DFT results

[r²SCAN+rVV10] CsNaLa2Th5Sb8 in P3m1: calculated band gap = 0.00 eV